| Crystal | Space group | Case | Theory | Remark | Result |
|---|---|---|---|---|---|
| tetragonal ScZr4TiGe4 | P4/m, #83 | - | LDA (VWN) | - | average DOS within approximately ±0.2 eV of the Fermi level 0.994 states/eV per atom |
| ZrB | Pnma | - | r2SCAN+SOC | - | average DOS within approximately ±0.2 eV of the Fermi level 0.577 states/eV per atom |
| tetragonal CeCu2Pb2 | I4/mmm, #139 | - | HSE06 | doubtful: the cells may be in different spin or electronic states, so their differences needn't come from the stated change | average DOS within approximately ±0.2 eV of the Fermi level 0.258 states/eV per atom |
| tetragonal TiTa4Cr5 | P4/mmm, #123 | - | optB88-vdW | - | average DOS within approximately ±0.2 eV of the Fermi level 1.224 states/eV per atom |
| tetragonal Nb4Mn | I4/m, #87 | using the V4Mn cell parameters | LDA | - | average DOS within approximately ±0.2 eV of the Fermi level 0.626 states/eV per atom |
| cubic Al4As3N | Pm-3m, #221 | - | HSE06 | - | average DOS within approximately ±0.2 eV of the Fermi level 0.193 states/eV per atom |
| tetragonal La2Pd4Sn3Si | P-4m2, #115 | - | HSE06 | - | average DOS within approximately ±0.2 eV of the Fermi level 0.421 states/eV per atom |
| Ni4InSn2Sb | I4/mmm | - | HISS | doubtful: the k-mesh, or the interpolation on it, may be too coarse | average DOS within approximately ±0.2 eV of the Fermi level 0.446 states/eV per atom |
| Cu4AgGa | Cmmm | - | PBEsol | - | average DOS within approximately ±0.2 eV of the Fermi level 0.298 states/eV per atom |
| tetragonal CaAuHg3 | I4mm, #107 | using the CaAuZn3 cell parameters | r²SCAN | - | average DOS within approximately ±0.2 eV of the Fermi level 0.374 states/eV per atom |
| NbIr2Cu3Al2 | P3m1 | - | HSE06 | - | average DOS within approximately ±0.2 eV of the Fermi level 0.332 states/eV per atom |
| trigonal TaSiGe | P3_112, #151 | - | SCAN | doubtful: the average over energy may be far from the value at the Fermi level itself, and can even change the other way | average DOS within approximately ±0.2 eV of the Fermi level 0.338 states/eV per atom |
| rhombohedral InBiS2 | R-3m, #166 | +2.4% biaxial strain in (0001), no Poisson relaxation | WC | - | average DOS within approximately ±0.2 eV of the Fermi level 0.154 states/eV per atom; average vF 10.48 10⁵ m/s; energy relative to the unstrained structure 11.01 meV per atom; direction-averaged in-plane stress σip (positive for tension) 2.682 GPa |
| tetragonal AgCu5P | P4/mmm, #123 | under biaxial strain of +2.4% in the (100) plane | AM05 | - | average DOS within approximately ±0.2 eV of the Fermi level 0.355 states/eV per atom |
| monoclinic V7Mo2 | C2/m, #12 | - | PBEsol | - | average DOS within approximately ±0.2 eV of the Fermi level 1.332 states/eV per atom |
| cubic TiV2Mn | Fm-3m, #225 | using the TiV2Mo cell parameters | LAK | doubtful | average DOS within approximately ±0.2 eV of the Fermi level 0.429 states/eV per atom; average vF 1.782 10⁵ m/s; spin polarisation in the vicinity of the Fermi level -90.23 %; maximum atom-resolved spin moment 3.456 μB |
| tetragonal Nb5Ag2 | I4/mmm, #139 | under biaxial strain of -2.4% in the (110) plane | PBEsol | - | average DOS within approximately ±0.2 eV of the Fermi level 0.837 states/eV per atom; energy relative to the unstrained structure 17.89 meV per atom; direction-averaged in-plane stress σip (positive for tension) -7.057 GPa |
| PdPt2Si4 | R-3m | -1.6% biaxial strain in the (0001) plane | PBEsol | - | average DOS within approximately ±0.2 eV of the Fermi level 0.338 states/eV per atom; energy relative to the unstrained structure 8.143 meV per atom; direction-averaged in-plane stress σip (positive for tension) -5.202 GPa |
| tetragonal IrCo2Ni | I4/mmm, #139 | - | PBEsol | - | average DOS within approximately ±0.2 eV of the Fermi level 1.424 states/eV per atom; average vF 2.784 10⁵ m/s |
| trigonal HgGeTe | P3m1, #156 | - | rVV10 | - | average DOS within approximately ±0.2 eV of the Fermi level 0.122 states/eV per atom; G_VRH 10.05 GPa; Young's modulus (Voigt–Reuss–Hill average) 26.20 GPa; stiffness matrix element C11 45.91 GPa; stiffness matrix element C12 11.18 GPa; stiffness matrix element C13 17.86 GPa |
| LaIr2Zn2 | I4/mmm | - | N12 | - | average DOS within approximately ±0.2 eV of the Fermi level 0.517 states/eV per atom; G_VRH 26.48 GPa; Young's modulus (Voigt–Reuss–Hill average) 74.27 GPa; stiffness matrix element C11 174.0 GPa; stiffness matrix element C12 79.12 GPa; stiffness matrix element C13 117.0 GPa |
| tetragonal LaCdIn2Al4 | P4/mmm, #123 | +1.5% axial strain in the [110] direction | HSE06 | - | average DOS within approximately ±0.2 eV of the Fermi level 0.296 states/eV per atom |
| CsCl-type CoSi | - | +1.6% axial strain in the [001] direction | r²SCAN | doubtful: the average over energy may be far from the value at the Fermi level itself, and can even change the other way | average DOS within approximately ±0.2 eV of the Fermi level 0.491 states/eV per atom |
| cubic Laves phase TiCr2 | - | - | r2SCAN-L | - | average DOS within approximately ±0.2 eV of the Fermi level 0.549 states/eV per atom |
| hexagonal Pt2Si3 | P6_3/mmc, #194 | +3% biaxial strain in (10-10), no Poisson relaxation | r²SCAN | - | average DOS within approximately ±0.2 eV of the Fermi level 0.293 states/eV per atom; direction-averaged in-plane stress σip (positive for tension) 10.68 GPa |
| tetragonal VCu8 | I4/mmm, #139 | +3% axial strain in the [001] direction | r²SCAN | not the ground state | average DOS within approximately ±0.2 eV of the Fermi level 0.420 states/eV per atom; spin polarisation in the vicinity of the Fermi level 21.91 %; maximum atom-resolved spin moment 2.103 μB; energy relative to the unstrained structure 3.019 meV per atom; tension-positive uniaxial stress 2.974 GPa |
| cubic TaMo2 | Fd-3m, #227 | - | HLE17 | - | average DOS within approximately ±0.2 eV of the Fermi level 1.246 states/eV per atom |
| orthorhombic Hf2VC2N | Imm2, #44 | using the Hf2NbC2N cell parameters | MS-PBEl | - | average DOS within approximately ±0.2 eV of the Fermi level 0.428 states/eV per atom |
| cubic Pd2CoSn | F-43m, #216 | - | PBEsol+SOC | - | average DOS within approximately ±0.2 eV of the Fermi level 1.207 states/eV per atom; maximum atom-resolved spin moment 1.278 μB; maximum absolute m_orb over all atomic sites 0.122 μB |
| Ti2CoSi2 | P4/mbm | - | HSE12+SOC | - | average DOS within approximately ±0.2 eV of the Fermi level 0.236 states/eV per atom |
| tetragonal TiNbN2 | P4/mmm, #123 | under biaxial strain of -1.6% in the (001) plane | HSE06 | - | average DOS within approximately ±0.2 eV of the Fermi level 0.312 states/eV per atom; average vF 11.30 10⁵ m/s; direction-averaged in-plane stress σip (positive for tension) -14.89 GPa |
| tetragonal Co4Rh | I4/m, #87 | - | LAK | - | average DOS within approximately ±0.2 eV of the Fermi level 0.659 states/eV per atom; spin polarisation in the vicinity of the Fermi level -61.51 %; maximum atom-resolved spin moment 2.032 μB |